low-cristobalite SiO$_2$(101) carrying 4.9 single (Q³) SiOH groups per 100 Å², reaction O-H* + SiHMe3 → O-SiMe3* + H2 (first ligand exchange), computational cell spanning 1.63 nm^2
functional: HSE06-D3(BJ)//r²SCAN+rVV10
lowest unoccupied eigenvalue of the final-state slab (E$_{vac}$ = 0, any gas-phase product removed): -1.19 eV